First-principles data

When neutral antisite aluminum on the chromium sublattice in AlCr$_3$Mn$_2$Se$_8$ [No. 166] (calculated in a cell of 28 atoms) is calculated with PBEsol+DMFT, the largest long-lived d-shell local moment in the paramagnetic state is 4.758 μ_B and the largest instantaneous d-electron local moment is 4.785 μ_B.
We ran DFT-r2SCAN on neutral antisite lanthanum on the sodium sublattice (site 2 of 2) in BiLaNa$_2$Te$_4$ [No. 10] (calculated in a cell of 32 atoms) and found that its mean radial shift ⟨Δr⟩ of the defect's first neighbours (negative if inward) is -0.019 Å and its largest displacement of a host atom is 0.119 Å.
When a (10-10) film of TaCrGe (about 12 Å thick (on the ordered crystal's own axes)) is calculated with DFT-r2SCAN (remark: doubtful), the electron work function is 4.47 eV.
When a niobium atom occupying an antimony lattice site (6-fold site) in Sb$_4$Te$_3$ [No. 166] (1 in every 28 substituted) is calculated with DFT (LDA) (remark: doubtful), the net spin magnetic moment per cell is 2.006 μ_B.
When a neutral Sn vacancy (next to 5 Se and 1 Te) in Sn3Ge3Se5Te [P1] (36-atom cell, from the pure elements) is calculated with DFT-PBEsol, the E$_f$ is 0.98 eV.
When Se substituting for S in stannite Cu2HgGeS4 [I-42m] (1 in 16) is calculated with DFT-PBEsol, the energy of substitution is 0.27 eV.
When GdSbO4 [P2/c] is calculated with optB86b-vdW+U+SOC, the computed band gap is 2.34 eV.
When an Al$_2$Ga$_3$P$_2$Sb$_3$(010) slab [No. 8] (6.2 Å thick) is calculated with DFT-r2SCAN, the computed minimum direct band gap is 0.681 eV.
When a fluorine atom occupying an oxygen lattice site (3-fold site) in Rb$_2$H$_2$SeO$_2$Cl$_4$ [No. 36] (1 in every 8 substituted) is calculated with DFT-r2SCAN, the lattice parameter a is 10.39 Å, the b-axis lattice constant is 9.911 Å, the unit-cell parameter c is 9.356 Å, the average nearest-neighbor distance at the doped site is 2.318 Å and the per-atom volume change ΔV/V$_0$ is 0.059 %.
We ran DFT-HSE06 on In$_2$Sc$_3$Y$_3$N$_8$ [No. 10] and found that its computed width of the largest electronic gap close to E$_F$ is 1.821 eV and its computed highest occupied to lowest unoccupied eigenvalue gap is 1.821 eV.
We ran PET-OMat-S (machine-learned potential) on a neutral Al-on-La antisite in LaAl3Ge2 [P63/mmc] (48-atom cell, from the pure elements) and found that its E$_f$ is 3.76 eV.
We ran PET-OMat-S (machine-learned potential) on CdZn$_5$S$_2$SeTe$_3$ [No. 8] and found that its bulk modulus K is 49 GPa.
When a neutral vacant tin site in SnAlNi [No. 216] (calculated in a cell of 24 atoms) is calculated with DFT-r2SCAN, the density of electronic states g(E) within roughly 0.4 eV on either side of the Fermi level is 0.386 states/eV per atom.
When the (010) surface of MgCdSeTe [Cc] (17.6 Å film) is calculated with TM, the E$_{vac}$ − E$_{CBM}$ is 3.83 eV.
When V$_2$NiSe$_4$ [No. 12] is calculated with DFT-r2SCAN, the heat of formation is -0.69 eV per atom.
When GaAl$_2$ZnTi$_2$ [No. 10] is calculated with DFT-r2SCAN, the mean interatomic distance between gallium and its 12 nearest neighbouring atoms is 2.784 Å.